Computed values

At the DFT-r2SCAN level, ZnRh2Ni2 in No. 12 shows a DOS at the Fermi level of 0.82 per eV per atom.

At the r2SCAN+rVV10 level, C9H8N2O6 in P-1 shows an average atomic basin volume of carbon from Bader analysis of 8.5 Å³, an average atomic basin volume of hydrogen from Bader analysis of 4.4 Å³, an average atomic basin volume of oxygen from Bader analysis of 16.2 Å³ and an average atomic basin volume of nitrogen from Bader analysis of 9.6 Å³.

According to r2SCAN+rVV10, Er2Te5O13 in No. 2 has a mean atoms-in-molecules (AIM) charge on Er of 2.28 e, a mean atoms-in-molecules (AIM) charge on Te of 2.41 e and a mean atoms-in-molecules (AIM) charge on O of -1.28 e.

At the r2SCAN+rVV10 level, Sr5GeBi2 in No. 62 shows a cell volume per atom of 36.6 Å^3/atom.

According to r2SCAN+rVV10, HgAs2Cl6 in C2/c has a cell volume per atom of 28.5 Å^3/atom.

According to DFT-r2SCAN, Pd4AuZn5 in P4/mmm has a shear elastic modulus of 46.1 GPa, a Young's modulus of elasticity of 126 GPa, a Poisson ratio of 0.36, a density ρ of 11 g/cc, an incompressibility K of 154 GPa and a universal elastic anisotropy index of 1.7.

According to DFT-r2SCAN, wurtzite-derived Mg2SbN3 has a VB1–VB2 splitting of 0.15 eV.

At the DFT-r2SCAN level, InAgF5 in No. 71 shows a density ρ of 4.71 g/cc.

At the DFT-r2SCAN level, AuMg2 in No. 189 shows a Re(ε) at 633 nm of -22 and an imaginary permittivity ε″ at 633 nm of 17.

At the r2SCAN+rVV10 level, Bi3Pd in No. 204 shows a reflectivity for light of wavelength 450 nm of 55 %, a reflectivity for light of wavelength 550 nm of 61 %, a reflectivity for light of wavelength 633 nm of 64 % and a reflectivity for light of wavelength 650 nm of 65 %.

At the DFT-r2SCAN level, In5PdSr in No. 123 shows an ε_2 at 3 eV excluding the intraband (Drude) term of 7.4 and an ε_2 at 5 eV excluding the intraband (Drude) term of 4.3.

According to r2SCAN+rVV10, Sn2InSe3 in No. 139 has an ε_2 at 3 eV excluding the intraband (Drude) term of 19 and an ε_2 at 5 eV excluding the intraband (Drude) term of 5.1.

According to DFT-r2SCAN, Al2IrRh in No. 123 has a shear elastic modulus of 120 GPa, a Young's modulus of elasticity of 308 GPa, a Poisson ratio of 0.28, a density ρ of 10.9 g/cc, an incompressibility K of 234 GPa and a universal elastic anisotropy index of 0.08.

According to DFT-r2SCAN, AlZnPtNi in No. 216 has a DOS at the Fermi level of 0.44 per eV per atom.

According to DFT-r2SCAN, AuLaSi2 in No. 63 has an ω_p of 4.16 eV, a root mean square (RMS) electron velocity on the Fermi surface of 6.68 ×10⁵ m/s, a figure of merit ρ_0λ of 19.7 ×10⁻¹⁶ Ω m², a minimum plasma frequency of 3.83 eV, a maximum Drude plasma frequency of 4.47 eV and a ρ × λ (best axis) of 18.1 ×10⁻¹⁶ Ω m².

At the r2SCAN+U level, NiF3 in C2 shows a computed VBM–CBM gap of 0.51 eV.

At the r2SCAN+U level, V3Ca2O8 in No. 173 shows a bulk modulus K of 124 GPa.

According to DFT-r2SCAN, In4IrNiSc2 in No. 38 has a n(Sc 3d) per atom summed over filled states of 1.7, a scandium 3d band centre (filled states only, Fermi level at zero) of -1.90 eV, a n(Ni 3d) per atom summed over filled states of 8.9, a nickel 3d band centre (filled states only, Fermi level at zero) of -1.79 eV, a n(Ir 5d) per atom summed over filled states of 8.2 and an iridium 5d band centre (filled states only, Fermi level at zero) of -2.58 eV.

According to DFT-r2SCAN, Ba4Sb2O9 in P63/m has a bulk/shear modulus ratio of 2.31, a longitudinal sound velocity of 4.64 km/s, a transverse elastic wave velocity v_t of 2.43 km/s, a mean acoustic wave velocity of 2.72 km/s, a θ_Debye of 310 K and a glass limit of κ_lat of 0.78 W/m·K.

According to DFT-r2SCAN, CaB2F8 in No. 15 has an effective mass of electrons of 0.71 mₑ.

According to r2SCAN+rVV10, AuBa2As in No. 225 has a shear elastic modulus of 24.2 GPa, a Young's modulus of elasticity of 60.8 GPa, a Poisson ratio of 0.26, a density ρ of 7.31 g/cc, an incompressibility K of 41.8 GPa and a universal elastic anisotropy index of 0.19.

At the DFT-r2SCAN level, Ca3Ga2 in P4/mbm shows a n(Ga 4s) per atom summed over filled states of 1.6, a gallium 4s band centre (filled states only, Fermi level at zero) of -5.78 eV, a n(Ga 4p) per atom summed over filled states of 3.1 and a gallium 4p band centre (filled states only, Fermi level at zero) of -1.32 eV.

According to r2SCAN+U, CrSnO4B in No. 62 has a computed VBM–CBM gap of 2.53 eV.

At the DFT-r2SCAN level, Ni2Fe in No. 141 shows an average atomic basin volume of iron from Bader analysis of 10.4 Å³ and an average atomic basin volume of nickel from Bader analysis of 11.3 Å³.